Simulation summary

r²SCAN+D3(BJ) run on ordered Cs0.5Rb0.5Cd4As3 in P2/m (remark: doubtful: it includes the strain energy of another functional's geometry) finished: energy of mixing from RbCd4As3 and CsCd4As3 in the R-3m structure = 2.469 meV/atom